First-principles data

Ge2PtS2Te2, neutral missing platinum atom (V_{Pt}) in a sheet, simulation box of 35 atoms | HISS | ionization potential 6.37 eV
orthorhombic SrMoO4(100) surface (Cmcm), film 11.4 angstroms in thickness | hybrid DFT (HSE06) | ionization potential 8.46 eV
hexagonal Zn3S2Te(10-10) surface (P63mc), film 3.4 angstroms in thickness | HSE03+SOC | ionization potential 5.23 eV
TiS3, neutral sulfur antisite on the titanium site (S_{Ti}) in a sheet, simulation box of 32 atoms | DFT (r2SCAN) (remark: doubtful) | ionization potential 5.21 eV
Bi2OS2 (C2/m), sheet, 2 layers | TASK | ionization potential 5.37 eV
rhombohedral CsLaTe2(11-20) surface (R3m), film 4.7 angstroms in thickness | HISS | ionization potential 5.54 eV
TaAsO5, (100) film, about 10 Å thick (on the ordered crystal's own axes), with S for the outermost O | MS0 | ionization potential 6.49 eV
trigonal Cd2ZnSe3(11-20) surface (P3m1), film 6.3 angstroms in thickness | DFT (r2SCAN) | ionization potential 5.91 eV
orthorhombic PtGeTe(010) surface (Pca21), film 12.6 angstroms in thickness | hybrid DFT (HSE06) | ionization potential 5.22 eV
monoclinic CsC2N5(001) surface (C2/c), film 9.0 angstroms in thickness | DFT (LDA) | ionization potential 6.58 eV
orthorhombic Li2SnO3(100) surface (Cmc21), film 5.0 angstroms in thickness | optB88-vdW | ionization potential 6.42 eV
rhombohedral MgZn4S3Te2(11-20) surface (R3m), film 8.0 angstroms in thickness | SCAN | ionization potential 5.86 eV
monoclinic In5GaSb6(100) surface (C2), film 20.5 angstroms in thickness | hybrid DFT (HSE06) | ionization potential 4.81 eV
triclinic Ca2CrN3(100) surface (P-1), film 9.4 angstroms in thickness | HISS | ionization potential 3.60 eV
tetragonal Rb2NbO3F(100) surface (I4mm), film 10.0 angstroms in thickness | r2SCAN+D3(BJ) | ionization potential 3.73 eV
Ba2Si (Pnma), (001) surface, 14.9 Å film | DFT (PBEsol) | ionization potential 2.07 eV
tetragonal Cs2TlCl5(100) surface (I4mm), film 7.7 angstroms in thickness | DFT (r2SCAN) | ionization potential 7.54 eV
Hf3TiS5Se3, neutral Se vacancy (site 1 of 3) in a sheet, 36-atom cell | HISS (remark: doubtful) | ionization potential 6.51 eV
orthorhombic LiSrBi(100) surface (Pnma), film 4.0 angstroms in thickness | DFT (r2SCAN) | ionization potential 2.77 eV
orthorhombic ZnInNO(100) surface (Pca21), film 14.7 angstroms in thickness | hybrid DFT (HSE06) | ionization potential 5.94 eV
monoclinic InAlPSb(010) surface (Cc), film 12.7 angstroms in thickness | PBEsol+D3(BJ) | ionization potential 4.90 eV
orthorhombic Ga2AlN2P(100) surface (Imm2), film 8.5 angstroms in thickness | GAM | ionization potential 5.34 eV
trigonal RbLiHgF6(11-20) surface (P312), film 8.1 angstroms in thickness | DFT (r2SCAN) (remark: doubtful: the smearing may have much effect on the result) | ionization potential 7.96 eV
NbS3-I, sheet, 1-layer slab | r2SCAN+D3(BJ) | ionization potential 5.06 eV